DFT results

[r²SCAN+D3(BJ)] C16H22O8 (P-1), at 1 GPa: minimum optical phonon frequency ω_min at the Γ point (imaginary modes negative) = 59.06 cm⁻¹